Computed values

According to PBE, Ge$_{4}$CoSi$_{11}$ (space group Cm, #8) (mid pair) has a calculated gap between filled and empty levels of 0.061 eV. At the LDA level, a magnesium-for-aluminum substitution (next to 3 As and 1 P) in Al$_{2}$PAs (space group R3m, #160) (biaxial ε$_{∥}$ = +0.5% in (0001) ({111} in cubic indices), 1/14 substitution) shows a calculated widest gap near the Fermi level of 1.259 eV and a calculated gap between filled and empty levels of 0.000 eV. At the PBE level, orthorhombic NiTiSi(010) (3.7 Å thick film) shows a density of states within about 0.2 eV of the Fermi level of 0.880 states/eV per atom. According to PBE+D3(BJ), a free-standing 2D crystal of Ti$_{2}$N$_{2}$ClBr (space group Pmm2, #25) (layer count 2) (remark: doubtful: the gap is so narrow that the bands may be inverted) has a hole mass (harmonic mean over directions) of 0.198 m_e. At the PET-OMat-S (machine-learned potential) level, NiPtGeSi (space group P2$_{1}$/m, #11) shows a shear modulus (Hill average) of 57.63 GPa and a Young's modulus (Hill average) of 152.8 GPa. According to LDA, a neutral oxygen vacancy (next to 2 Mg and 2 Zn) in Zn$_{3}$MgO$_{4}$ (space group Amm2, #38) (32-atom supercell, referenced to the pure elements) (remark: doubtful: it includes the strain energy of another functional's geometry) has a formation energy of 5.47 eV. According to PBEsol, CsCl-type AlPt(110) (8.7 Å thick film) has a work function of 4.81 eV. According to PBE, the (001) surface of Ge (space group P43212) (10.7 Å film, hydrogen-capped) has a distance between the film's outermost nuclei other than H of 9.258 Å and a shortest distance between two atoms other than H of 2.443 Å. At the PBEsol level, a thin (10$\bar{1}$0)-oriented layer of NbTa$_{2}$P$_{3}$ (approximately 10 Å in thickness, {11-20}-oriented with respect to the parent hexagonal axes) shows a density of states within about 0.2 eV of the Fermi level of 0.490 states/eV per atom. According to PBE+D3(BJ), an antimony-for-selenium substitution in MoNbS$_{2}$Se$_{2}$ (space group P$\bar{6}$m2, #187) (substitution level 1/8) has a density of states within about 0.4 eV of the Fermi level of 0.337 states/eV per atom. At the rigid-ion Morse (force field) level, SnZnO$_{3}$(001) (space group C2/m, #12) (17.4 Å thick film) shows a surface energy of 1.07 J/m². At the PBEsol level, a (001) film of PtAs2 (about 11 Å thick) shows a work function of 4.67 eV. According to PBE, a phosphorus-for-carbon substitution in GaNb$_{2}$C MAX phase (space group P6$_{3}$/mmc, #194) (substitution level 1/8) has a density of states within about 0.4 eV of the Fermi level of 0.466 states/eV per atom. At the revPBE+D3(BJ) level, chalcopyrite MgSiAs$_{2}$(110) (6.3 Å thick film) shows an electron affinity of 4.37 eV. According to PBE, MoW$_{3}$Si$_{8}$ (space group Cmmm, #65) (remark: without LO-TO splitting) has a highest zone-center phonon frequency of 433 cm⁻¹. According to PBE, Ge2TeS (space group P4/mmm) has a density of 5.277 g/cm³, a mean distance to the nearest neighbour of 2.883 Å, a mean distance from S to its 6 nearest neighbours of 2.884 Å and a mean distance from Te to its 6 nearest neighbours of 2.884 Å.